{"formula": "Al₂O₃(1-102) (α phase, clean surface)", "case": "surface Al atom (bonded to 5 O; 0.4 Å below the surface's top heavy atom; one of 10 alike)", "xc": "r2SCAN+rVV10", "length of the shortest aluminum–oxygen bond [Å]": 1.77, "distance from Al to its farthest bonded O neighbor [Å]": 1.99}